First-principles data

With transition-state theory on rev-vdW-DF2//r²SCAN+rVV10, we obtain for methoxo(methyl)bis(methylcyclopentadienyl)hafnium adsorbed on amorphous TiO₂ surface bearing 4.1 OH groups per nm² (1.46 nm² cell, gas at 10 Pa) (remark: not checked against measurements; one patch of a glass that a learned potential made) a log10 of the equilibrium fractional coverage of the molecular (non-dissociated) precursor state at 250 °C, ignoring its reactions of -6.6.
With rev-vdW-DF2, we obtain for trimethyl(pyrrolidino)silane adsorbed on bare W(110) (coverage 0.88 per nm², intact) a shortest N-W bond length between adsorbate and surface of 2.52 Å.
Calculations on the gas-phase dissociative ionization e⁻ + CoF(CO)2 → Co(CO)2⁺ + F + 2 e⁻ with ωB97M-V//ωB97X-D3(BJ) (remark: not checked against measurements) yield a thermodynamic threshold energy at 0 K of 11.35 eV.
Calculations on CH₃OH* → CH₃O* + H* on the Si-terminated CoSi₂(111) surface with optB88-vdW//rev-vdW-DF2 (remark: not checked against measurements) yield an energy of reaction with all species adsorbed separately of -0.70 eV.
With r²SCAN+rVV10, we obtain for wz-GaN with a cation-site Y concentration of 8.33% ((0001) film at +1% biaxial strain, one quasi-random Ga44Y4N48 cell, uniform polarization reversal through the layered hexagonal structure) a VTS per cation of 22.98 Å^3, a transition-state c/a ratio of 1.526 and a computed bandgap energy (at the transition state) of 2.09 eV.
Calculations on the pristine InP (110) facet with PBEsol ΔSCF on r²SCAN+rVV10 geometries yield a BE(P 2p3/2) relative to E_vac for interior atoms ~4 Å beneath the surface (single-line experimental calibration) of 133.51 eV.
With HSE, we obtain for F-doped amorphous In-Ga-O (one F_O, In:Ga = 3:1) (at an O site originally bonded to Ga at 1.93 Å, Ga at 1.93 Å, In at 2.13 Å) (remark: a learned potential made the glass; not checked against measurements; one site in one model) a ΔE_rxn of O vacancy filling (½F₂ reference, charge 0 → +1, EF = EC, negative when favored) of -4.51 eV and a ΔE_rxn of O vacancy filling (½F₂ reference, charge +2 → +1, EF = EC, negative when favored) of -3.41 eV.
Calculations on gaseous W(CF3)Cl5⁺ (doublet, cation of: pentachloro(trifluoromethyl)tungsten) with ωB97X-D3(BJ) yield a ∠(Cl–W–Cl)_max of 156 degrees.
With r²SCAN, we obtain for CsCl-structured RuAl(110) dosed with 8.0 C atoms per nm² at random positions and annealed (mean of 2 samples, 101 Å² surface cell) (remark: not checked against measurements) a k∥-conserving fraction of electron reflection of 0.61 and a probability of electron reflection into another band of 0.38.
Calculations on the Zn interstitial in diamond-cubic Ge (Fd3̄m) (neutral, 1e20 defects/cm³) with PBEsol (partly with r²SCAN force constants) + T-matrix and Boltzmann transport (remark: the same calculation in r2SCAN missed its lab check; from a small supercell, whose images affect the defect strongly; the host's gap nearly or wholly closes in this functional; sensitive to a small gap between the defect's levels) yield a LTC at room temperature with the defect modelled as massless and altering only the interatomic force constants of 35.6 W/m·K.
With a mean-field microkinetic model on optB88-vdW//rev-vdW-DF2 (worse than guessing on published processes), we obtain for thermal ALD of NiSi2 on Si-terminated NiSi2(111) from Ni(CH2CHCH2)2, then Si3H8 (doses: 10 Pa for 2 s then 100 Pa for 10 s, with 5 s purges) (remark: this model missed its lab check; growth from the precursor alone may be false; the model has no sink for the precursor's carbon, so any that stays limits growth; saturation is unsure, as dense layers rebuild the surface; a dose's limit may be the assumed depth at some temperatures) an ALD window lower temperature limit, 50–400 °C scan of 150 °C.
With a collision-limit estimate on r²SCAN-D4//PBE0-D3(BJ), we obtain for the gas-phase reaction GaCl3(NH3) → GaCl3 + NH3 (remark: not checked against measurements) a log10 of the upper-bound first-order rate constant (s⁻¹) in the high-pressure limit at 200 °C of 2.9, a log10 of the upper-bound first-order rate constant (s⁻¹) in the high-pressure limit at 300 °C of 5.4 and a log10 of the upper-bound first-order rate constant (s⁻¹) in the high-pressure limit at 400 °C of 7.1.
Calculations on the S recoil in WS₂ (2H polytype, bonded to 3 W, 150-atom cell at 0 K, at r2SCAN+rVV10's lattice, kicked about 3° off the line of one of its bonds, away from that neighbour, 98° from pointing at a bonded neighbour, 133° from the c axis, on a line that passes 0.3 Å from the S atom 4.8 Å ahead, one trajectory after a recoil of 9.95 eV) with r²SCAN molecular dynamics yield a PKA displacement magnitude Δr(t = 442.77 fs) of 4.25 Å and a PKA displacement magnitude Δr(t = 665.71 fs) of 4.25 Å.
Calculations on the C₆H₆ adlayer on the Si-terminated Mo₅Si₃(110) surface (1.68 nm² cell) with RPBE//rev-vdW-DF2 (remark: not checked against measurements) yield a mean energy of adsorption per adsorbed species at 0.6 nm⁻² (more negative = stronger binding, zero = unbound) of 0.24 eV, a mean energy of adsorption per adsorbed species at 1.2 nm⁻² (more negative = stronger binding, zero = unbound) of 0.24 eV, a mean energy of adsorption per adsorbed species at 1.8 nm⁻² (more negative = stronger binding, zero = unbound) of 0.26 eV, a mean energy of adsorption per adsorbed species at 2.4 nm⁻² (more negative = stronger binding, zero = unbound) of 0.27 eV, a mean energy of adsorption per adsorbed species at 3.0 nm⁻² (more negative = stronger binding, zero = unbound) of 0.50 eV and a mean energy of adsorption per adsorbed species at 3.6 nm⁻² (more negative = stronger binding, zero = unbound) of 0.33 eV.
Calculations on Si dangling-bond defect of the Si_2O≡Si type near the interface of Al₂O₃ on Si(001) (0.6 Å into the Si from interface 2, the lower (001) face of Si against Al2O3, total charge +1, reaction: Si-H + H in a bond of the channel → bare Si + H2) with HSE06 + transition-state theory with a kT/h prefactor (remark: one path at one site in one model; this method missed its lab check) yield a log10 of the ZPE-corrected forward rate constant in s⁻¹ at 125 °C of 1.3, a log10 of the ZPE-corrected forward rate constant in s⁻¹ at 400 °C of 6.3, a log10 of the reverse-reaction rate per second with zero-point vibrational energy correction, 125 °C of 2.2 and a log10 of the reverse-reaction rate per second with zero-point vibrational energy correction, 400 °C of 6.8.
With ωB97X-D3(BJ), we obtain for gaseous NH2I⁻ (doublet, in loosely held pieces, anion of: iodoamine) a N Hirshfeld charge of -0.29 e, a Hirshfeld charge on each H atom of 0.08 e, an I Hirshfeld charge of -0.89 e, a Hirshfeld spin on N of 0.91, a Hirshfeld spin population per H atom of 0.05 and a Hirshfeld spin on I of 0.00.
With B3LYP-D4/C-PCM with no outer waters, we obtain for aqueous-phase [Ga(CHO₂)(H₂O)₅]2+ (octahedral, singlet, ligand bound by 1 carboxyl O; ligand, in any protonation state: formate) a Ga–O(carboxyl) distance of 1.939 Å, a shortest gallium–water bond length of 1.987 Å and a maximum Ga–O(water) bond length of 2.028 Å.
Calculations on the ligand redistribution In(CH₃)₃(g) + Zn(C₂H₅)₂(g) → In(C₂H₅)(CH₃)₂(g) + Zn(C₂H₅)(CH₃)(g) with PBE0-D3(BJ) on a saddle from the learned potential OrbMol-v2 (remark: not checked against measurements; DFT didn't confirm this saddle) yield an electronic energy change from the separated reactants to the transition structure on the singlet potential energy surface of -21.0 kJ mol⁻¹.
With LAK on r²SCAN geometries, we obtain for a Ga atom (bonded to 4 O; 2.70 Å from the defect) at interstitial H (charge -1; as H on metal; nearest metals In at 1.7 Å, Zn at 2.5 Å, Ga at 2.7 Å, Ga at 2.7 Å and Ga at 3.6 Å) in amorphous InGaZnO4 (cooled at 3 K/ps) (remark: such values missed their lab check; a learned potential made the glass; usually not the lowest form at this charge; includes a lasting rearrangement of the glass) a C_Q(⁷¹Ga) of 35.6 MHz.
With optB88-vdW//rev-vdW-DF2, we obtain for SiF* dissociation to F* and Si* on Si-terminated PtSi(011) (indexed with b < a < c) (remark: not checked against measurements) an energy of reaction with all species adsorbed separately of -0.24 eV.
With r²SCAN, we obtain for a single F atom inserted into amorphous Ti₃₅Si₂₂N₄₃ (in one cell, at the most stable site, with nearby atoms Ti 2.02, Ti 2.02, N 2.59 Å away) (remark: a learned potential made the glass) a fluorine vibrational wavenumber in the fixed host (lowest of three modes) of 127 cm-1, a ν2 of F (fixed host, ν1 ≤ ν2 ≤ ν3) of 357 cm-1 and a highest of the three local vibrational mode (LVM) frequencies of F in the frozen host of 423 cm-1.
Calculations on polar o-HfO₂ with 3.12% of the cations replaced by Ca and 1.56% of the O sites left vacant as compensation (stress-free, one quasi-random Hf31CaO63 cell, uniform polarization reversal through the tetragonal structure) with LDA (remark: not checked against measurements) yield a barrier height for polarization switching of 59.0 meV per formula unit, an energy of the switched state relative to the initial state, with the dopant sites unchanged of 15.9 meV per formula unit and a switched charge density along c divided by two (Ps) of 52.1 μC cm⁻².
Calculations on an O atom (bonded to 3 Ga; 3.24 Å from the defect) at interstitial H (charge -1; as a hydroxyl; nearest metals Zn at 2.4 Å, Ga at 2.5 Å, In at 2.5 Å, In at 3.0 Å and Ga at 3.2 Å) in amorphous In-Ga-Zn oxide (In:Ga:Zn = 2:2:1) with r²SCAN (remark: not checked against measurements; a learned potential made the glass; it may ionize in a larger cell; metals trap two of the electrons, and in HSE06 such forms are almost never as stable as charge +1; without the cell's charged background, about 0.2 eV higher per unit of positive charge; with the core hole its sign may differ) yield an O 1s binding energy shift in the initial-state approximation, relative to the O mean in the pristine film of -0.01 eV and an O 1s binding energy shift in the initial-state approximation, relative to the same atom without the defect of -0.15 eV.
Calculations on a Zn atom (neighbours O at 1.93, 1.94, 2.04 and 2.10 Å; nearest metal Zn at 2.79 Å) in amorphous indium zinc oxide with an atomic In:Zn ratio of 1:5 (defect-free, quenched sample 2) with LAK ΔSCF on r²SCAN geometries (remark: not checked against measurements; a learned potential made the glass) yield a XPS chemical shift ΔEb of the Zn 2p level relative to its mean in the defect-free film of 0.02 eV.